formula & case & theory & remark & root-mean-square radius of the excess electron's orbital at the optimized anion geometry [Å] \\
\hline
gaseous InMe(nPr) & name: methyl(propyl)indium & ωB97M-V//ωB97X-D3(BJ) & - & 2.3 \\
gaseous GaMe2(NEtMe) & name: (ethylmethylamido)dimethylgallium & ωB97M-V//ωB97X-D3(BJ) & the ion is at best metastable & 2.5 \\
gaseous RhI(CO)3 & name: tricarbonyliodorhodium & ωB97M-V//ωB97X-D3(BJ) & - & 2.2 \\
gaseous RuH2(CO)3 & name: tricarbonyldihydridoruthenium & ωB97M-V//ωB97X-D3(BJ) & - & 2.1 \\
gaseous Mo(CO)5(PH3) & name: pentacarbonyl(phosphine)molybdenum & ωB97M-V//ωB97X-D3(BJ) & the ion is at best metastable & 3.1 \\
gaseous BMe2(NCO) & name: (isocyanato)dimethylborane & ωB97M-V//ωB97X-D3(BJ) & the ion is at best metastable & 1.9 \\
gaseous MoCl(NCMe) & name: (acetonitrile)chloromolybdenum & ωB97M-V//ωB97X-D3(BJ) & spin-contaminated & 1.9 \\